Calculated properties

| Compound | System | Method | Remark | Result |
|---|---|---|---|---|
| O on N's site with added H near the interface of pseudomorphic Al0.25Ga0.75N on GaN(0001) | 3.4 Å into the Al0.25Ga0.75N from interface 1, the Ga face, (0001), of GaN against Al0.25Ga0.75N | HISS | one site in one model; its depth differs with its charge; not checked against measurements | ΔE_rxn for passivation at EF = (EC + EV)/2 of GaN (molecular H₂ reservoir, negative = exothermic) 1.08 eV |
| O vacancy with added 2 H near the interface of amorphous Al2O3 on ZnO(11-20) | 0.5 Å into the ZnO from interface 1 | HSE | one site in one model; the passivant doesn't stay bonded at the defect; a nearby site is lower; a lower state of another sort isn't counted; not checked against measurements | ΔE_rxn for passivation at EF = (EC + EV)/2 of ZnO (molecular H₂ reservoir, negative = exothermic) -2.12 eV |
| Zn_In with added H near the a-HfO₂/a-In₂O₃ interface | 3.1 Å into the amorphous In2O3 from interface 1 | HISS | one site in one model; includes a wider rearrangement of the stack; not checked against measurements | passivation reaction energy at the midgap Fermi level of amorphous In₂O₃, chemical potential set by H₂ molecules (negative if exothermic) -3.05 eV |
| La on Si's site with added H near the interface of nitrided SiO2 on the polar faces of 4H-SiC | 2.9 Å into the 4H-SiC from interface 1, the Si face, (0001), of 4H-SiC against nitrided SiO2 | HSE | one site in one model; not checked against measurements | passivation reaction energy referenced to H₂ molecules, with the Fermi level at midgap of 4H-SiC (negative = exothermic) 0.66 eV |
| B on Si's site with added H near the interface of SiO2 on Si(001) (model 2) | 2.8 Å into the Si from interface 1 | HSE | one site in one model; includes a wider rearrangement of the stack; not checked against measurements | ΔE_rxn for passivation (ref. molecular H₂, EF at Si midgap, neg. = exothermic) 0.32 eV |
| Mg on Ga's site with added H near the interface of Al2O3 on Al0.25Ga0.75N(0001) | 3.5 Å into the Al0.25Ga0.75N from interface 1, the Ga face, (0001), of Al0.25Ga0.75N against Al2O3 | HSE | one site in one model; its depth differs with its charge; not checked against measurements | ΔE_rxn for passivation at EF = (EC + EV)/2 of Al₀.₂₅Ga₀.₇₅N (molecular H₂ reservoir, negative = exothermic) -0.33 eV |
| P on Si's site with added H near the interface of HfO2/SiO2 on Si(001) | 3.1 Å into the Si from interface 1, the upper (001) face of Si against SiO2 | HSE | one site in one model; the passivant doesn't stay bonded at the defect; not checked against measurements | ΔE_rxn for passivation (ref. molecular H₂, EF at Si midgap, neg. = exothermic) 0.91 eV |
| Ga DB (N_3 back-bonds) with added H near the Si₃N₄/GaN(11̄00) interface | 0.6 Å into the GaN from interface 1 | r²SCAN | one site in one model; a lower structure may be missing; not checked against measurements | ΔE_rxn for passivation at EF = (EC + EV)/2 of GaN (molecular H₂ reservoir, negative = exothermic) 0.56 eV |
| (V_O + 2H) defect near the interface of Si₄O₅N₂ with the Si(001) substrate | 4.7 Å into the amorphous Si4O5N2 from interface 1 | HSE | one site in one model; its depth differs with its charge; not checked against measurements | ΔE_rxn for passivation (ref. molecular H₂, EF at Si midgap, neg. = exothermic) -2.67 eV |
| H-decorated V_O near the interface of Hf₀.₅Zr₀.₅O₂/SiO₂/Si(001) | 0.1 Å into the amorphous Hf0.5Zr0.5O2 from interface 2, the first interface of SiO2 with Hf0.5Zr0.5O2 | HSE | one site in one model; the defect moves or rebonds away from this site; includes a wider rearrangement of the stack; a lower structure may be missing; the passivant doesn't stay bonded at the defect; its depth differs with its charge; not checked against measurements | ΔE_rxn for passivation (ref. molecular H₂, EF at Si midgap, neg. = exothermic) 0.37 eV |
| Ga vacancy with added 2 H near the interface of Si3N4 on the polar faces of Al0.25Ga0.75N | 3.2 Å into the Al0.25Ga0.75N from interface 1, the metal face, (0001), of Al0.25Ga0.75N against Si3N4 | HISS | one site in one model; not checked against measurements | ΔE_rxn for passivation at EF = (EC + EV)/2 of Al₀.₂₅Ga₀.₇₅N (molecular H₂ reservoir, negative = exothermic) -5.29 eV |
| H-decorated O vacancy near the interface of amorphous La₂O₃ on amorphous SiO₂ | 2.4 Å into the amorphous La2O3 from interface 1 | HISS | one site in one model; a lower structure may be missing; the passivant doesn't stay bonded at the defect; an unsure charge correction; its depth differs with its charge; not checked against measurements | passivation reaction energy at the midgap Fermi level of amorphous La₂O₃, chemical potential set by H₂ molecules (negative if exothermic) -1.50 eV |